First-principles data

At the HSE06 with spin–orbit coupling level, holes in RuSi2 [Cmce] shows a thermoelectric power (TEP) at 900 K with doping of 1e+18 per cubic centimetre of 473 μV/K, a thermoelectric power (TEP) at 900 K with doping of 1e+19 per cubic centimetre of 287 μV/K, a thermoelectric power (TEP) at 900 K with doping of 1e+20 per cubic centimetre of 170 μV/K and a thermoelectric power (TEP) at 900 K with doping of 1e+21 per cubic centimetre of 107 μV/K.

According to r²SCAN with spin–orbit coupling, holes in BiCuSe2 [Pnma] (remark: The undoped crystal's own electrons and holes change the coefficient by 10 μV/K or more up to 10¹⁹ per cm³ at 600 K and up to 10²⁰ at 900 K, and the second set's often at heavier doping and lower temperature too. Those values, of which some even have their sign reversed, hang on the gap, and on giving electrons and holes the same relaxation time. r2SCAN usually makes a gap too narrow. HSE06 gives these bands a gap of 0.75 eV) has a thermoelectric power (TEP) at 900 K with doping of 1e+18 per cubic centimetre of -134 μV/K, a thermoelectric power (TEP) at 900 K with doping of 1e+19 per cubic centimetre of -100 μV/K, a thermoelectric power (TEP) at 900 K with doping of 1e+20 per cubic centimetre of 172 μV/K and a thermoelectric power (TEP) at 900 K with doping of 1e+21 per cubic centimetre of 171 μV/K.

At the r²SCAN with spin–orbit coupling level, electrons in Cu2InGaSe4 [I-42m] (remark: The undoped crystal's own electrons and holes change the coefficient by 10 μV/K or more up to 10¹⁸ per cm³ at 600 K and up to 10¹⁹ at 900 K, and the second set's often at heavier doping and lower temperature too. Those values hang on the gap, and on giving electrons and holes the same relaxation time. r2SCAN usually makes a gap too narrow. HSE06 gives these bands a gap of 0.78 eV) shows a thermoelectric power (TEP) at 900 K with doping of 1e+18 per cubic centimetre of -78 μV/K, a thermoelectric power (TEP) at 900 K with doping of 1e+19 per cubic centimetre of -109 μV/K and a thermoelectric power (TEP) at 900 K with doping of 1e+20 per cubic centimetre of -111 μV/K.

At the HSE06 with spin–orbit coupling level, free carriers (electrons) in Ba3GeS5 [Pnma] shows a thermoelectric power (TEP) at 900 K with doping of 1e+18 per cubic centimetre of -678 μV/K, a thermoelectric power (TEP) at 900 K with doping of 1e+19 per cubic centimetre of -480 μV/K, a thermoelectric power (TEP) at 900 K with doping of 1e+20 per cubic centimetre of -283 μV/K and a thermoelectric power (TEP) at 900 K with doping of 1e+21 per cubic centimetre of -101 μV/K.

According to r²SCAN with spin–orbit coupling, p-type carriers in K3VO2(SO4)2 [P2_1] (remark: The holes are so heavy that they may hop rather than move in bands, which the calculation assumes) has a thermoelectric power (TEP) at 900 K with doping of 1e+18 per cubic centimetre of 881 μV/K, a thermoelectric power (TEP) at 900 K with doping of 1e+19 per cubic centimetre of 683 μV/K, a thermoelectric power (TEP) at 900 K with doping of 1e+20 per cubic centimetre of 485 μV/K and a thermoelectric power (TEP) at 900 K with doping of 1e+21 per cubic centimetre of 289 μV/K.

According to r²SCAN with spin–orbit coupling, p-type carriers in FeB-type hafnium monosilicide (remark: The undoped crystal's own electrons and holes change the coefficient by 10 μV/K or more up to 10²¹ per cm³ at 300 K, up to 10²¹ at 600 K and up to 10²¹ at 900 K, and the second set's often at heavier doping and lower temperature too. Those values, of which some even have their sign reversed, hang on the overlap, and on giving electrons and holes the same relaxation time. HSE06 gives these bands no gap) has a thermoelectric power (TEP) at 900 K with doping of 1e+18 per cubic centimetre of -30 μV/K, a thermoelectric power (TEP) at 900 K with doping of 1e+19 per cubic centimetre of -29 μV/K, a thermoelectric power (TEP) at 900 K with doping of 1e+20 per cubic centimetre of -27 μV/K and a thermoelectric power (TEP) at 900 K with doping of 1e+21 per cubic centimetre of 0 μV/K.

According to r²SCAN with spin–orbit coupling, free carriers (electrons) in platinum(II) sulfide (PtS) [P4_2/m] (remark: The undoped crystal's own electrons and holes change the coefficient by 10 μV/K or more up to 10¹⁹ per cm³ at 600 K and up to 10²⁰ at 900 K, and the second set's often at heavier doping and lower temperature too. Those values hang on the gap, and on giving electrons and holes the same relaxation time. r2SCAN usually makes a gap too narrow. HSE06 gives these bands a gap of 1.19 eV) has a thermoelectric power (TEP) at 900 K with doping of 1e+18 per cubic centimetre of -84 μV/K, a thermoelectric power (TEP) at 900 K with doping of 1e+19 per cubic centimetre of -134 μV/K, a thermoelectric power (TEP) at 900 K with doping of 1e+20 per cubic centimetre of -215 μV/K and a thermoelectric power (TEP) at 900 K with doping of 1e+21 per cubic centimetre of -109 μV/K.

At the HSE06 with spin–orbit coupling level, p-type carriers in NZP-type SrZr4(PO4)6 (remark: The holes are so heavy that they may hop rather than move in bands, which the calculation assumes) shows a thermoelectric power (TEP) at 900 K with doping of 1e+18 per cubic centimetre of 847 μV/K, a thermoelectric power (TEP) at 900 K with doping of 1e+19 per cubic centimetre of 648 μV/K, a thermoelectric power (TEP) at 900 K with doping of 1e+20 per cubic centimetre of 450 μV/K and a thermoelectric power (TEP) at 900 K with doping of 1e+21 per cubic centimetre of 251 μV/K.

At the r²SCAN with spin–orbit coupling level, p-type carriers in ZnMo2O7 [P2_1] shows a thermoelectric power (TEP) at 900 K with doping of 1e+18 per cubic centimetre of 838 μV/K, a thermoelectric power (TEP) at 900 K with doping of 1e+19 per cubic centimetre of 639 μV/K, a thermoelectric power (TEP) at 900 K with doping of 1e+20 per cubic centimetre of 441 μV/K and a thermoelectric power (TEP) at 900 K with doping of 1e+21 per cubic centimetre of 243 μV/K.

According to r²SCAN with spin–orbit coupling, p-type carriers in ordered Sc0.125Ga0.875N [Cm] has a thermoelectric power (TEP) at 900 K with doping of 1e+18 per cubic centimetre of 808 μV/K, a thermoelectric power (TEP) at 900 K with doping of 1e+19 per cubic centimetre of 609 μV/K, a thermoelectric power (TEP) at 900 K with doping of 1e+20 per cubic centimetre of 411 μV/K and a thermoelectric power (TEP) at 900 K with doping of 1e+21 per cubic centimetre of 218 μV/K.

At the r²SCAN with spin–orbit coupling level, holes in Ca3(AsO4)2 [R-3m] shows a thermoelectric power (TEP) at 900 K with doping of 1e+18 per cubic centimetre of 866 μV/K, a thermoelectric power (TEP) at 900 K with doping of 1e+19 per cubic centimetre of 668 μV/K, a thermoelectric power (TEP) at 900 K with doping of 1e+20 per cubic centimetre of 469 μV/K and a thermoelectric power (TEP) at 900 K with doping of 1e+21 per cubic centimetre of 273 μV/K.

At the r²SCAN with spin–orbit coupling level, p-type carriers in BaYCuSe3 [Cmcm] (remark: The undoped crystal's own electrons and holes change the coefficient by 10 μV/K or more up to 10¹⁸ per cm³ at 900 K, and the second set's often at heavier doping and lower temperature too. Those values hang on the gap, and on giving electrons and holes the same relaxation time. r2SCAN usually makes a gap too narrow. HSE06 gives these bands a gap of 1.68 eV) shows a thermoelectric power (TEP) at 900 K with doping of 1e+18 per cubic centimetre of 652 μV/K, a thermoelectric power (TEP) at 900 K with doping of 1e+19 per cubic centimetre of 465 μV/K, a thermoelectric power (TEP) at 900 K with doping of 1e+20 per cubic centimetre of 276 μV/K and a thermoelectric power (TEP) at 900 K with doping of 1e+21 per cubic centimetre of 122 μV/K.

At the r²SCAN with spin–orbit coupling level, p-type carriers in BaAg2GeSe3S [P1] (remark: The undoped crystal's own electrons and holes change the coefficient by 10 μV/K or more up to 10¹⁹ per cm³ at 900 K, and the second set's often at heavier doping and lower temperature too. Those values hang on the gap, and on giving electrons and holes the same relaxation time. r2SCAN usually makes a gap too narrow. HSE06 gives these bands a gap of 1.13 eV) shows a thermoelectric power (TEP) at 900 K with doping of 1e+18 per cubic centimetre of 188 μV/K, a thermoelectric power (TEP) at 900 K with doping of 1e+19 per cubic centimetre of 322 μV/K and a thermoelectric power (TEP) at 900 K with doping of 1e+20 per cubic centimetre of 154 μV/K.

At the HSE06 with spin–orbit coupling level, p-type carriers in Ca2WO5 [C2] shows a thermoelectric power (TEP) at 900 K with doping of 1e+18 per cubic centimetre of 818 μV/K, a thermoelectric power (TEP) at 900 K with doping of 1e+19 per cubic centimetre of 620 μV/K, a thermoelectric power (TEP) at 900 K with doping of 1e+20 per cubic centimetre of 422 μV/K and a thermoelectric power (TEP) at 900 K with doping of 1e+21 per cubic centimetre of 227 μV/K.

According to r²SCAN with spin–orbit coupling, free carriers (electrons) in Ru4Al3B2 [P4/mmm] (remark: The undoped crystal's own electrons and holes change the coefficient by 10 μV/K or more up to 10²¹ per cm³ at 300 K, up to 10²¹ at 600 K and up to 10²¹ at 900 K, and the second set's often at heavier doping and lower temperature too. Those values, of which some even have their sign reversed, hang on the overlap, and on giving electrons and holes the same relaxation time. r2SCAN can close a real gap. HSE06 gives these bands no gap) has a thermoelectric power (TEP) at 900 K with doping of 1e+18 per cubic centimetre of 7 μV/K, a thermoelectric power (TEP) at 900 K with doping of 1e+19 per cubic centimetre of 7 μV/K, a thermoelectric power (TEP) at 900 K with doping of 1e+20 per cubic centimetre of 7 μV/K and a thermoelectric power (TEP) at 900 K with doping of 1e+21 per cubic centimetre of 7 μV/K.

According to r²SCAN with spin–orbit coupling, free carriers (electrons) in tetragonal lanthanum niobate has a thermoelectric power (TEP) at 900 K with doping of 1e+18 per cubic centimetre of -835 μV/K, a thermoelectric power (TEP) at 900 K with doping of 1e+19 per cubic centimetre of -637 μV/K, a thermoelectric power (TEP) at 900 K with doping of 1e+20 per cubic centimetre of -438 μV/K and a thermoelectric power (TEP) at 900 K with doping of 1e+21 per cubic centimetre of -239 μV/K.

At the r²SCAN with spin–orbit coupling level, p-type carriers in IrGa3 [P4_2/mnm] (remark: The undoped crystal's own electrons and holes change the coefficient by 10 μV/K or more up to 10²⁰ per cm³ at 300 K, up to 10²⁰ at 600 K and up to 10²¹ at 900 K, and the second set's often at heavier doping and lower temperature too. Those values, of which some even have their sign reversed, hang on the gap, and on giving electrons and holes the same relaxation time. HSE06 gives these bands no gap) shows a thermoelectric power (TEP) at 900 K with doping of 1e+18 per cubic centimetre of -37 μV/K, a thermoelectric power (TEP) at 900 K with doping of 1e+19 per cubic centimetre of -32 μV/K, a thermoelectric power (TEP) at 900 K with doping of 1e+20 per cubic centimetre of 24 μV/K and a thermoelectric power (TEP) at 900 K with doping of 1e+21 per cubic centimetre of 134 μV/K.

According to r²SCAN with spin–orbit coupling, p-type carriers in Sr2BiV3O11 [P-1] (remark: The holes are so heavy that they may hop rather than move in bands, which the calculation assumes) has a thermoelectric power (TEP) at 900 K with doping of 1e+18 per cubic centimetre of 746 μV/K, a thermoelectric power (TEP) at 900 K with doping of 1e+19 per cubic centimetre of 547 μV/K, a thermoelectric power (TEP) at 900 K with doping of 1e+20 per cubic centimetre of 348 μV/K and a thermoelectric power (TEP) at 900 K with doping of 1e+21 per cubic centimetre of 144 μV/K.

According to r²SCAN with spin–orbit coupling, p-type carriers in FeRuTe4 [P2/m] (remark: The undoped crystal's own electrons and holes change the coefficient by 10 μV/K or more up to 10¹⁹ per cm³ at 600 K and up to 10²⁰ at 900 K, and the second set's often at heavier doping and lower temperature too. Those values hang on the gap, and on giving electrons and holes the same relaxation time. r2SCAN usually makes a gap too narrow) has a thermoelectric power (TEP) at 900 K with doping of 1e+18 per cubic centimetre of 52 μV/K, a thermoelectric power (TEP) at 900 K with doping of 1e+19 per cubic centimetre of 125 μV/K, a thermoelectric power (TEP) at 900 K with doping of 1e+20 per cubic centimetre of 219 μV/K and a thermoelectric power (TEP) at 900 K with doping of 1e+21 per cubic centimetre of 109 μV/K.

According to r²SCAN with spin–orbit coupling, electrons in hexagonal Pd2Ge [P-62m] (remark: The undoped crystal's own electrons and holes change the coefficient by 10 μV/K or more up to 10²¹ per cm³ at 300 K, up to 10²¹ at 600 K and up to 10²¹ at 900 K, and the second set's often at heavier doping and lower temperature too. Those values, of which some even have their sign reversed, hang on the overlap, and on giving electrons and holes the same relaxation time. HSE06 gives these bands no gap) has a thermoelectric power (TEP) at 900 K with doping of 1e+18 per cubic centimetre of 10 μV/K, a thermoelectric power (TEP) at 900 K with doping of 1e+19 per cubic centimetre of 10 μV/K, a thermoelectric power (TEP) at 900 K with doping of 1e+20 per cubic centimetre of 10 μV/K and a thermoelectric power (TEP) at 900 K with doping of 1e+21 per cubic centimetre of 9 μV/K.

According to HSE06 with spin–orbit coupling, p-type carriers in ordered Hg0.5Zn0.5Se [Pmn2_1] has a thermoelectric power (TEP) at 900 K with doping of 1e+18 per cubic centimetre of 519 μV/K, a thermoelectric power (TEP) at 900 K with doping of 1e+19 per cubic centimetre of 403 μV/K, a thermoelectric power (TEP) at 900 K with doping of 1e+20 per cubic centimetre of 221 μV/K and a thermoelectric power (TEP) at 900 K with doping of 1e+21 per cubic centimetre of 93 μV/K.

At the HSE06 with spin–orbit coupling level, electrons in CuSc5S8 [F-43m] shows a thermoelectric power (TEP) at 900 K with doping of 1e+18 per cubic centimetre of -691 μV/K, a thermoelectric power (TEP) at 900 K with doping of 1e+19 per cubic centimetre of -493 μV/K, a thermoelectric power (TEP) at 900 K with doping of 1e+20 per cubic centimetre of -298 μV/K and a thermoelectric power (TEP) at 900 K with doping of 1e+21 per cubic centimetre of -123 μV/K.

According to HSE06 with spin–orbit coupling, p-type carriers in Rb3TlO3 [P2_1/c] (remark: The holes are so heavy that they may hop rather than move in bands, which the calculation assumes) has a thermoelectric power (TEP) at 900 K with doping of 1e+18 per cubic centimetre of 845 μV/K, a thermoelectric power (TEP) at 900 K with doping of 1e+19 per cubic centimetre of 647 μV/K, a thermoelectric power (TEP) at 900 K with doping of 1e+20 per cubic centimetre of 449 μV/K and a thermoelectric power (TEP) at 900 K with doping of 1e+21 per cubic centimetre of 252 μV/K.

According to r²SCAN with spin–orbit coupling, free carriers (electrons) in ZnGa2Se2S2 [C2] has a thermoelectric power (TEP) at 900 K with doping of 1e+18 per cubic centimetre of -452 μV/K, a thermoelectric power (TEP) at 900 K with doping of 1e+19 per cubic centimetre of -262 μV/K and a thermoelectric power (TEP) at 900 K with doping of 1e+20 per cubic centimetre of -123 μV/K.

According to r²SCAN with spin–orbit coupling, free carriers (electrons) in tetragonal CsAgCl2 has a thermoelectric power (TEP) at 900 K with doping of 1e+18 per cubic centimetre of -510 μV/K, a thermoelectric power (TEP) at 900 K with doping of 1e+19 per cubic centimetre of -314 μV/K and a thermoelectric power (TEP) at 900 K with doping of 1e+20 per cubic centimetre of -138 μV/K.

According to HSE06 with spin–orbit coupling, free carriers (electrons) in cadmium orthotellurate (Cd3TeO6) [R-3] has a thermoelectric power (TEP) at 900 K with doping of 1e+18 per cubic centimetre of -464 μV/K, a thermoelectric power (TEP) at 900 K with doping of 1e+19 per cubic centimetre of -270 μV/K and a thermoelectric power (TEP) at 900 K with doping of 1e+20 per cubic centimetre of -105 μV/K.

At the r²SCAN with spin–orbit coupling level, p-type carriers in indium(I) chloride (InCl) [Cmcm] shows a thermoelectric power (TEP) at 900 K with doping of 1e+18 per cubic centimetre of 583 μV/K, a thermoelectric power (TEP) at 900 K with doping of 1e+19 per cubic centimetre of 391 μV/K, a thermoelectric power (TEP) at 900 K with doping of 1e+20 per cubic centimetre of 197 μV/K and a thermoelectric power (TEP) at 900 K with doping of 1e+21 per cubic centimetre of 45 μV/K.

According to r²SCAN with spin–orbit coupling, p-type carriers in SrCa(CO3)2 [Pmc2_1] has a thermoelectric power (TEP) at 900 K with doping of 1e+18 per cubic centimetre of 827 μV/K, a thermoelectric power (TEP) at 900 K with doping of 1e+19 per cubic centimetre of 629 μV/K, a thermoelectric power (TEP) at 900 K with doping of 1e+20 per cubic centimetre of 430 μV/K and a thermoelectric power (TEP) at 900 K with doping of 1e+21 per cubic centimetre of 231 μV/K.

According to r²SCAN with spin–orbit coupling, electrons in La2MgZnS5 [Cmc21] has a thermoelectric power (TEP) at 900 K with doping of 1e+18 per cubic centimetre of -599 μV/K, a thermoelectric power (TEP) at 900 K with doping of 1e+19 per cubic centimetre of -401 μV/K, a thermoelectric power (TEP) at 900 K with doping of 1e+20 per cubic centimetre of -209 μV/K and a thermoelectric power (TEP) at 900 K with doping of 1e+21 per cubic centimetre of -57 μV/K.

According to r²SCAN with spin–orbit coupling, free carriers (electrons) in α-zinc borate phosphate has a thermoelectric power (TEP) at 900 K with doping of 1e+18 per cubic centimetre of -533 μV/K, a thermoelectric power (TEP) at 900 K with doping of 1e+19 per cubic centimetre of -336 μV/K and a thermoelectric power (TEP) at 900 K with doping of 1e+20 per cubic centimetre of -154 μV/K.

At the HSE06 with spin–orbit coupling level, free carriers (electrons) in zinc-blende gallium nitride shows a thermoelectric power (TEP) at 900 K with doping of 1e+18 per cubic centimetre of -430 μV/K, a thermoelectric power (TEP) at 900 K with doping of 1e+19 per cubic centimetre of -238 μV/K and a thermoelectric power (TEP) at 900 K with doping of 1e+20 per cubic centimetre of -86 μV/K.

At the HSE06 with spin–orbit coupling level, free carriers (electrons) in YAlTeO6 [P-31c] shows a thermoelectric power (TEP) at 900 K with doping of 1e+18 per cubic centimetre of -610 μV/K, a thermoelectric power (TEP) at 900 K with doping of 1e+19 per cubic centimetre of -414 μV/K, a thermoelectric power (TEP) at 900 K with doping of 1e+20 per cubic centimetre of -236 μV/K and a thermoelectric power (TEP) at 900 K with doping of 1e+21 per cubic centimetre of -118 μV/K.